Q: What does r2SCAN give for P(C) in zinc-blende SiC (charge +1)?
A: The isotropic on-site force constant of P is 26.5 eV/Å².